{"compound": "hydroxylated monoclinic ZrO2(-111), with 4.5 bridging OH per nm², carrying the product of Ru(C6H6)(chd) → Ru(C6H6)* + chd", "system": "reaction Ru(C6H6)* + H2 → Ru(H2)* + C6H6 (with the co-reactant's H-H bond parted), 1.33 nm² periodic slab model", "method": "HSE06-D3(BJ)//r²SCAN+rVV10", "remark": "not checked against measurements", "overall reaction energy, separated reactants to separated products [eV]": 1.35}